Calculated properties

When Mn2ZnN (Cmcm) is calculated with r2SCAN, the zz component of the Zn electric-field-gradient tensor in its principal axis system is 4.89 ×10²¹ V/m², the η$_Q$(Zn) is 0.22, the magnitude of e²qQ/h at the Zn site is 14.4 MHz, the highest ν$_{NQR}$(Zn) is 4.29 MHz, the zz component of the N electric-field-gradient tensor in its principal axis system is -0.74 ×10²¹ V/m² and the η$_Q$(N) is 0.38.
We ran r2SCAN+rVV10 on Rb$_7$O$_2$Cl$_3$ (#139) and found that its zz component of the O electric-field-gradient tensor in its principal axis system is 0.73 ×10²¹ V/m², its η$_Q$(O) is 0.00, its magnitude of e²qQ/h at the O site is 0.454 MHz and its highest ν$_{NQR}$(O) is 0.136 MHz.
When the Hf-Ti-Fe-Ru compound HfTiFeRu (#99) is calculated with r2SCAN, the zz component of the Ti electric-field-gradient tensor in its principal axis system is -0.02 ×10²¹ V/m², the zz component of the Fe electric-field-gradient tensor in its principal axis system is -0.16 ×10²¹ V/m², the η$_Q$(Fe) is 0.00, the zz component of the Ru electric-field-gradient tensor in its principal axis system is 1.04 ×10²¹ V/m², the η$_Q$(Ru) is 0.00 and the magnitude of e²qQ/h at the Ru site is 11.5 MHz.
When C$_{12}$H$_{18}$S$_6$ (#148) is calculated with r2SCAN+rVV10, the zz component of the S electric-field-gradient tensor in its principal axis system is -23.2 ×10²¹ V/m², the η$_Q$(S) is 0.67, the magnitude of e²qQ/h at the S site is 38.9 MHz and the highest ν$_{NQR}$(S) is 20.8 MHz.
We ran r2SCAN on BaNiZr$_2$N$_4$ (barium nickel zirconium nitride) (#63) and found that its zz component of the Ba electric-field-gradient tensor in its principal axis system is 13.4 ×10²¹ V/m², its η$_Q$(Ba) is 0.68, its magnitude of e²qQ/h at the Ba site is 76.5 MHz, its highest ν$_{NQR}$(Ba) is 41.1 MHz, its zz component of the Ni electric-field-gradient tensor in its principal axis system is -2.66 ×10²¹ V/m² and its η$_Q$(Ni) is 0.52.
We ran r2SCAN+rVV10 on K$_2$In$_2$SnSe$_6$ (potassium indium tin selenide) (#12) and found that its zz component of the K electric-field-gradient tensor in its principal axis system is -1.69 ×10²¹ V/m², its η$_Q$(K) is 0.07, its magnitude of e²qQ/h at the K site is 2.46 MHz, its highest ν$_{NQR}$(K) is 1.23 MHz, its zz component of the In electric-field-gradient tensor in its principal axis system is 0.88 ×10²¹ V/m² and its η$_Q$(In) is 0.58.
We ran r2SCAN+rVV10 on In$_2$(N$_2$H$_6$)F$_8$·2H$_2$O (#2) and found that its zz component of the N electric-field-gradient tensor in its principal axis system is 8.44 ×10²¹ V/m², its η$_Q$(N) is 0.14, its magnitude of e²qQ/h at the N site is 4.17 MHz, its highest ν$_{NQR}$(N) is 3.27 MHz, its zz component of the In electric-field-gradient tensor in its principal axis system is -3.31 ×10²¹ V/m² and its η$_Q$(In) is 0.66.
We ran r2SCAN+rVV10 on Pa$_2$Br$_8$Cl (#12) and found that its zz component of the Cl electric-field-gradient tensor in its principal axis system is 10.3 ×10²¹ V/m², its η$_Q$(Cl) is 0.38, its magnitude of e²qQ/h at the Cl site is 20.3 MHz and its highest ν$_{NQR}$(Cl) is 10.4 MHz.
When Rb$_2$Ac$_2$NpS$_6$ (rubidium actinium neptunium sulfide) (#12) is calculated with r2SCAN+rVV10, the zz component of the Rb electric-field-gradient tensor in its principal axis system is -3.70 ×10²¹ V/m², the η$_Q$(Rb) is 0.17, the magnitude of e²qQ/h at the Rb site is 11.9 MHz, the highest ν$_{NQR}$(Rb) is 6.00 MHz, the zz component of the Ac electric-field-gradient tensor in its principal axis system is 20.6 ×10²¹ V/m² and the η$_Q$(Ac) is 0.08.
We ran r2SCAN+rVV10 on Li$_2$ThSnBr$_8$ (lithium thorium tin bromide) (#2) and found that its zz component of the Li electric-field-gradient tensor in its principal axis system is 0.079 ×10²¹ V/m², its η$_Q$(Li) is 0.57, its magnitude of e²qQ/h at the Li site is 0.076 MHz, its highest ν$_{NQR}$(Li) is 0.040 MHz, its zz component of the Th electric-field-gradient tensor in its principal axis system is 19.1 ×10²¹ V/m² and its η$_Q$(Th) is 0.42.
We ran r2SCAN on Ba2CaPtO6 (Fm-3m) and found that its zz component of the Ba electric-field-gradient tensor in its principal axis system is 0.00 ×10²¹ V/m², its zz component of the Ca electric-field-gradient tensor in its principal axis system is 0.00 ×10²¹ V/m², its zz component of the Pt electric-field-gradient tensor in its principal axis system is 0.00 ×10²¹ V/m², its zz component of the O electric-field-gradient tensor in its principal axis system is 9.17 ×10²¹ V/m², its η$_Q$(O) is 0.00 and its magnitude of e²qQ/h at the O site is 5.68 MHz.
We ran r2SCAN on Ba2AgGe2Si (Fmmm) and found that its zz component of the Ag electric-field-gradient tensor in its principal axis system is 16.0 ×10²¹ V/m², its η$_Q$(Ag) is 0.18, its zz component of the Ge electric-field-gradient tensor in its principal axis system is 5.59 ×10²¹ V/m², its η$_Q$(Ge) is 0.71, its magnitude of e²qQ/h at the Ge site is 26.5 MHz and its highest ν$_{NQR}$(Ge) is 4.23 MHz.